DFT results

Crystal & System & Theory & Remark & Size of the quadrupole coupling C_Q of ²H (mean over 16 sites) [MHz] & Size of the quadrupole coupling C_Q of ²H (lowest of 16 sites) [MHz] & Size of the quadrupole coupling C_Q of ²H (highest of 16 sites) [MHz] & Scatter (1σ) of the size of the quadrupole coupling C_Q of ²H (over 16 sites) [MHz] & Size of the quadrupole coupling C_Q of ²H (mean over the 3 sites where it's bonded to 1 Ga and 1 Zn) [MHz] & Size of the quadrupole coupling C_Q of ²H (mean over the 3 sites where it's bonded to 1 In) [MHz] \\
\hline
amorphous InGaZnO4 of low density (5.53 g/cm³) & H on metal at an O vacancy holding two H (charge 0) & LAK on r2SCAN geometries & such values missed their lab check, which had only other elements; a learned potential made the glass; some sites aren't minima in HSE06; some sites include a lasting rearrangement of the glass & 0.070 & 0.041 & 0.087 & 0.012 & 0.082 & 0.069 \\